Simulation summary

Within r2SCAN molecular dynamics, one impact of a neutral 50 eV Ar atom on non-crystalline SiO2 with F, in reconstructed form (perpendicular impact aimed 0.81 Å off the topmost F and 1.47 Å off Si 1.3 Å under the top, slab held at 0 K, depths counted downward from the highest host atom, negative above it) (remark: one trajectory, not a mean; a learned potential made the glass) is found to have a depth of the projectile (at 24.6 fs) of -0.02 Å, a depth of the projectile (at 31.2 fs) of 0.58 Å, a depth of the projectile (at 67.4 fs) of 3.73 Å, a depth of the projectile (at 187.8 fs) of 3.10 Å, a depth of the projectile (at 421.1 fs) of 2.49 Å and a depth of the projectile (at 670.5 fs) of 0.66 Å. Sn-site Pd in rutile tin dioxide (charge +1, spin 1/2, about C2v symmetry, nucleus: Pd with 6 O at 1.95 to 2.00 Å, part of the defect, 1.95 Å from the atom with the most spin) was studied in PBEsol on HSE06 geometries, where its net spin on the atom (in its Voronoi cell) equals 0.236 electrons. A pair made of O-site N and Hf-site Ti in ordered Hf0.5Zr0.5O2 (Pc, #7) (polar orthorhombic phase, Hf and Zr in alternate (001) planes, charge +3, on the O site with 2 Hf at 2.04 to 2.13 Å and 1 Zr at 2.17 Å, atom: O with 1 N at 1.45 Å, 1 Ti at 1.99 Å, 1 Zr at 2.42 Å and 1 Hf at 2.77 Å, 1.5 Å from the defect) was studied in r²SCAN, where its Bader charge of O (ground state) equals -0.84 e and its change in the Bader charge of O (from the perfect crystal) equals 0.48 e. Within PBE0-D3(BJ)/SMD//B3LYP-D4 with no outer waters, the aqueous conversion of [Sn(C3H2O4)2]²⁻ (seesaw, singlet, ligand bound by 4 carboxyl O) to [Sn(C3H2O4)2(H2O)]²⁻ (seesaw, singlet, ligand bound by 3 carboxyl O) (balanced by liquid water; ligand, in any protonation state: malonate) (remark: not checked against measurements) is found to have a standard Gibbs energy change at 25 °C of 24.6 kJ/mol.